When an O atom (bonded to 3 In and 1 Ga at 1.95 to 2.30 Å) in amorphous ternary oxide containing indium and gallium in a mole ratio of 2 to 1 (defect-free, quenched sample 1) is calculated with r2SCAN meta-GGA (remark: such values missed their lab check; a learned potential made the glass), the ¹⁷O QCC (C_Q) is -1.36 MHz and the asymmetry parameter η of the electric field gradient tensor is 0.55. We ran RPBE on Co(0001) with a top layer of composition Co0.75Cu0.25 (remark: the added element's arrangement is assumed) and found that its d-band center of surface-layer Co relative to the Fermi level is -1.37 eV and its d-band center of surface-layer Cu relative to the Fermi level is -2.53 eV. When SiF2N(CH3)2 adsorbed on Ni/Si-terminated NiSi(010) (axes b < a < c) is calculated with optB88-vdW//rev-vdW-DF2 (remark: the same calculation in rev-vdW-DF2 missed its lab check), the E_form relative to CH4, NH3, SiH4, HF and H2 gases is -2.85 eV. We ran r²SCAN on PBEsol geometries on a random distribution of V on the Si sublattice of vanadium disilicide (VSi2) in P6222 (3.2 per 100 lattice sites, or 5% of the Si sites) and found that its rough proportion of the projected density of states (PDOS) at the Fermi energy due to vanadium is 94 % and its rough proportion of the projected density of states (PDOS) at the Fermi energy due to silicon is 6 %.